## monoclinic K<sub>3</sub>TlPu<sub>2</sub>S<sub>6</sub> (C2/m)
r2SCAN+rVV10 results
calculated direct gap E<sub>g</sub>^dir: 0.29 eV
calculated SOC-corrected band gap: 0.31 eV

## trigonal Pb<sub>2</sub>SnAs<sub>2</sub>S<sub>6</sub> (P-3)
r2SCAN+rVV10 results
calculated direct gap E<sub>g</sub>^dir: 1.41 eV
calculated SOC-corrected band gap: 0.64 eV